{"compound": "hexagonal Co6Ge2Si", "space_group": "P-62m", "method": "HSE06 hybrid DFT", "remark": "doubtful: the cell isn't fully relaxed", "magnetic moment per atom [μB/atom]": 1.05}